Simulation summary

Within r²SCAN, Ruddlesden-Popper SrLa2Al2O7 is found to have an avg. Bader vol. (Sr) of 14.8 Å^3, an avg. Bader vol. (La) of 17.3 Å^3, an avg. Bader vol. (Al) of 3.2 Å^3 and an avg. Bader vol. (O) of 12.7 Å^3.